DFT results

amorphous SiO2 with 4.1 OH per nm², reaction O-H* + Ir(MeCp)(chd) → O-Ir(chd)* + MeCpH (Ir(MeCp)(chd) = (1,3-cyclohexadiene)(methylcyclopentadienyl)iridium), 1.45 nm² cell, gas at 10 Pa
functional: transition-state theory on r2SCAN+rVV10
remark: this method missed its lab check on sticking probabilities; a lower path may exist; one patch of a glass that a learned potential made; the slab has a lower form
E$_a$(from adsorbed state, 250 °C) in the Arrhenius rate law: 1.72 eV
log10 of the forward prefactor in s⁻¹ at 250 °C, with the adsorbed state as the initial state: 13.2
log10 of the first-order rate constant for reaction of the adsorbed species, in s⁻¹, at 250 °C: -3.4
log10 k$_r$ (reverse reaction, k$_r$ in s⁻¹) at 250 °C: 3.8
log10 of the reaction probability at 250 °C: -11.7

bare (110) face of tungsten, reaction C4H4N* + H2 → pyrrole + H* at a full inhibitor layer of pyrrole (bound by pyrrole → C4H4N* + ½ H2; 4.7 per nm²), at a gas pressure of 10 Pa, in a 1.48 nm² simulation cell
functional: transition-state theory on rev-vdW-DF2//r2SCAN+rVV10
remark: r2SCAN+rVV10 missed its lab check on layers' densities and losses; a barrierless path may exist; a lower path may exist; the saddle may be that of another motion
E$_a$(from adsorbed state, 250 °C) in the Arrhenius rate law: 1.03 eV
log10 of the first-order rate constant for reaction of the adsorbed species, in s⁻¹, at 250 °C: 3.9
log10 k$_r$ (reverse reaction, k$_r$ in s⁻¹) at 250 °C: -4.3
log10 of the reaction probability at 250 °C: -10.9

OH-terminated amorphous HfO$_2$ (6.7 OH nm⁻²), reaction [C8H17S]* + HfCp(NMe2)3 → NMe2* + [C8H17S]Hf(C5H5)(NMe2)2 (HfCp(NMe2)3 = (cyclopentadienyl)tris(dimethylamido)hafnium) at a full inhibitor layer of 1-octanethiol (bound by OctSH + OH* → C8H17S* + H2O; 4.2 per nm²), less one molecule per cell,, at a gas pressure of 10 Pa, in a 1.19 nm² simulation cell
functional: transition-state theory on rev-vdW-DF2//r2SCAN+rVV10
remark: not checked against measurements; from a constrained structure, not a true saddle; one patch of a glass that a learned potential made; with estimated vibrations
E$_a$(from adsorbed state, 250 °C) in the Arrhenius rate law: 1.36 eV
log10 of the first-order rate constant for reaction of the adsorbed species, in s⁻¹, at 250 °C: -5.0
log10 k$_r$ (reverse reaction, k$_r$ in s⁻¹) at 250 °C: 3.6
log10 of the reaction probability at 250 °C: -17.7

clean TiN(100) surface, reaction [C5H9O2]* + Mo(CO)6 → [C5H9O2]Mo(CO)5* + CO at a full inhibitor layer of pivalic acid (bound by tBuCOOH → C5H9O2* + ½ H2; 3.9 per nm²), at a gas pressure of 10 Pa, in a 1.78 nm² simulation cell
functional: transition-state theory on rev-vdW-DF2//r2SCAN+rVV10
remark: not checked against measurements; from a constrained structure, not a true saddle; its electronic state is in doubt; the reference layer relaxed to a lower form; with estimated vibrations
E$_a$(from adsorbed state, 250 °C) in the Arrhenius rate law: 5.73 eV
log10 of the first-order rate constant for reaction of the adsorbed species, in s⁻¹, at 250 °C: -44.6

Ru(0001)-(2×2)-O (0.25 ML, hcp sites), reaction Ru(EtCp)2 → C14H17Ru* + H* (by C-H scission, on the surface's metal atoms; Ru(EtCp)2 = bis(ethylcyclopentadienyl)ruthenium) at a full inhibitor layer of (dimethylamino)trimethylsilane (bound by SiMe3(NMe2) → SiC3H9* + C2H6N*; 1.1 per nm²), less one molecule per cell,, at a gas pressure of 10 Pa, in a 1.76 nm² simulation cell
functional: transition-state theory on r2SCAN+rVV10
remark: not checked against measurements; with estimated vibrations
E$_a$(from adsorbed state, 250 °C) in the Arrhenius rate law: 0.45 eV
log10 of the forward prefactor in s⁻¹ at 250 °C, with the adsorbed state as the initial state: 13.1
log10 of the first-order rate constant for reaction of the adsorbed species, in s⁻¹, at 250 °C: 8.8
log10 k$_r$ (reverse reaction, k$_r$ in s⁻¹) at 250 °C: 10.6
log10 of the reaction probability at 250 °C: 0.0